Cs2PdI6 (100) (I4/mmm), 17.7 Å thick film by r²SCAN => conduction band minimum below the vacuum level 5.49 eV